Simulation summary

With r²SCAN+rVV10, we obtain for the reaction Si-O + HCl → Si-Cl + H-O of one molecule with one Si-O bond in H-containing amorphous SiOCN (11 at.% H, simulated as Si40O40N18C10H14) (at one 1.62 Å bond picked for a low transition state, with the attacked Si bonded to 3 O and 1 N, and the leaving O to 2 Si at an angle of 111° to the bond) (remark: the glass is a bond-switching model) a zero-point correction to the energy of the molecule beside the bond before it reacts (relative to the free gas and the empty glass) of 0.05 eV.

Calculations on the reaction C=C + HCl → C(Cl)-CH of one molecule with one C=C bond in hydrogenated amorphous carbon (a-C:H, 36 at.% H, C96H54 cell) (at one 1.32 Å bond picked as typical, with the attacked C bonded to 3 C, and the double bond's other C to 3 C at angles of 116° and 126° to the bond) with r²SCAN+rVV10 (remark: the glass is a bond-switching model) yield a zero-point correction to the energy of the molecule beside the bond before it reacts (relative to the free gas and the empty glass) of 0.04 eV and a zero-point correction to the reaction energy (from the free gas and the empty glass) of 0.18 eV.

With r²SCAN+rVV10, we obtain for the reaction Ge-Se + HCl → Ge-Cl + H-Se of one molecule with one Ge-Se bond in GeSe2 (amorphous) (at one 2.4 Å bond picked for a low product, with the attacked Ge bonded to 4 Se, and the leaving Se to 2 Ge at an angle of 79° to the bond) (remark: a learned potential made the glass) a zero-point correction to the energy of the molecule beside the bond before it reacts (relative to the free gas and the empty glass) of 0.03 eV and a zero-point correction to the reaction energy (from the free gas and the empty glass) of 0.05 eV.

Calculations on the reaction Zr-O + H2 → Zr-H + H-O of one molecule with one Zr-O bond in Zr2Al2O7 (amorphous) (at one 2.16 Å bond picked as typical, with the attacked Zr bonded to 6 O, and the leaving O to 1 Al and 2 Zr at angles of 117° and 125° to the bond) with r²SCAN+rVV10 (remark: a learned potential made the glass) yield a zero-point correction to the energy of the molecule beside the bond before it reacts (relative to the free gas and the empty glass) of 0.20 eV.